| crystal | space group | functional | computed band gap with SOC [eV] | crystal density [g cm⁻³] | signed distance to the hull of all other phases (positive above) [meV per atom] |
|---|---|---|---|---|---|
| HgSnB₄C₁₆N₁₆ | P3̄m1 | HSE06+D3 | 4.67 | 2.02 | 689 |